First-principles data

mBEEF run on cesium bismuth fluoride Cs2BiF6 (space group Fm-3m, #225) finished: density of electronic states g(E) within roughly 0.2 eV on either side of the Fermi level = 0.546 states/eV per atom
PBEsol run on HfZrSbAs (space group P-3m1, #164), neutral interstitial antimony, 32 atoms per supercell finished: density of electronic states g(E) within roughly 0.4 eV on either side of the Fermi level = 0.386 states/eV per atom
r²SCAN run on TaIrCu2Ni2 (space group Imm2) finished: volumetric mass density = 13.98 g/cm3, average nearest-neighbour interatomic distance = 2.466 angstrom, cell parameter a = 4.685 angstrom, cell parameter along the b axis = 4.720 angstrom, lattice parameter c = 6.637 angstrom, mean nearest-neighbour (NN) distance of copper for a coordination number of 6 = 2.347 angstrom
r²SCAN+rVV10 run on Pt7Cu intermetallic (space group Fm-3m, #225), gold replacing platinum (next to 12 Pt), on 1 of 28 sublattice sites finished: substitutional energy = 0.54 eV